## ZnAl3TiN5 [R3m, No. 160]
HSE06 results
magnetization M: 0.00 μB per atom

## SrEuCl2F2 [P4/nmm, No. 129]
r2SCAN results
magnetization M: 1.17 μB per atom

## NaSrRe3O12 [P6_3/m, No. 176]
HSE06 results
magnetization M: 0.00 μB per atom

## Ba2CrRuO6 [R-3m]
r2SCAN results
magnetization M: 0.00 μB per atom

## Fe3Rh [Fm-3m]
r2SCAN results
magnetization M: 2.40 μB per atom
expt.: Fe0.75Rh0.25 (alloy): saturation moment per atom = 2.39 μB (0 K)

## Cs12Ag2S5 [P-1, No. 2]
PBE results
magnetization M: 0.00 μB per atom

## CrSb3 [Im-3, No. 204]
r2SCAN results
remark: the magnetic order is undecided
magnetization M: 0.75 μB per atom

## LiFe2F7 [C2/c, No. 15]
r2SCAN+U results
magnetization M: 0.00 μB per atom